Computed values

DFT (PBEsol) predicts that a rhombohedral Au2Cu3(0001) slab in R-3m (10.7 Å film) has a mean density of states in a window of roughly ±0.2 eV centred on E_F of 0.287 states/eV per atom.
r2SCAN+rVV10 gives the (100) surface of V3Ru4Ni in I4/mmm (6.3 Å film) a workfunction of 4.98 eV.
HISS predicts that tetragonal ordered Sr0.8Ca0.2S in I4/mmm has a calculated direct band gap of 3.940 eV and a hole effective mass (harmonic mean over directions) of 0.548 m_0.
r2SCAN+rVV10 gives a sheet of TaSnSSe3 in Pm (1 layer) a calculated bandgap of 0.00 eV.
r2SCAN meta-GGA gives the V_Te[0] defect in 1T-chromium ditelluride (27-atom cell, Cr-rich) (remark: doubtful: it includes the strain energy of another functional's geometry) a ΔE_f of 1.01 eV.
DFT (PBEsol) predicts that a tetragonal HfCuSi2(100) slab in P4/nmm (9.1 Å film) has a calculated bandgap of 0.00 eV.
DFT (PBEsol) predicts that a tetragonal Hg2ZnTe3(100) slab in I-4m2 (6.7 Å film) has a calculated bandgap of 0.93 eV.
r2SCAN+D3(BJ)-ATM gives the Cl_F defect (7-fold site) in rhombohedral SrAg6F8 in R-3 (1 in 24) (remark: doubtful: it includes the strain energy of another functional's geometry) a substitution energy E_sub of 1.18 eV.
PBEsol+DMFT predicts that hexagonal FeCo5 in P-62m has a largest paramagnetic-state d-shell local moment at long times of 1.435 μ_B, a largest instantaneous d-electron local moment of 2.237 μ_B and a quasiparticle mass enhancement of 2.148.
DFT (PBEsol) gives the Ge_Sn defect in tetragonal CaMgSn in P4/nmm (1 in 8) a substitution energy E_sub of 0.11 eV.
DFT (PBEsol) gives orthorhombic ordered Sc4SnSe0.5S2.5 in Immm a mean density of states in a window of roughly ±0.4 eV centred on E_F of 0.457 states/eV per atom, an isotropic shear modulus μ (Hill approximation) of 49.31 GPa, a VRH-averaged elastic modulus E of 125.3 GPa, a mixing energy relative to Sc4SnSe3 and Sc4SnS3 in the Cmmm structure of 21.14 meV per atom, a ν_VRH of 0.270 and a longitudinal wave velocity of the polycrystalline aggregate of 5.892 km s⁻¹.
r2SCAN+rVV10 gives a rhombohedral LaCrAs2(11-20) slab in R-3m (8.0 Å film) a γ_surf of 1.30 J/m2.
RS-DDH predicts that the V_S[0] defect (site 1 of 3) in monoclinic TiSn3S6Se2 in C2 (24-atom cell) has a calculated largest energy gap near the Fermi level of 0.673 eV and a calculated occupied-unoccupied gap of 0.673 eV.
HISS predicts that an ultrathin sheet of Mg2MnCl6 has a calculated largest energy gap near the Fermi level of 6.113 eV, a calculated occupied-unoccupied gap of 6.113 eV and a largest local spin magnetic moment μ_spin of 4.651 μ_B.
EAM (force field) gives monoclinic Fe3Pt4Ni2 in C2/m (remark: without LO-TO splitting) a top zone-centre optical mode of 251 cm^-1.
r2SCAN meta-GGA predicts that tetragonal Ta4VMn5 in P4/mmm has a volume per atom of 13.6 A^3/atom.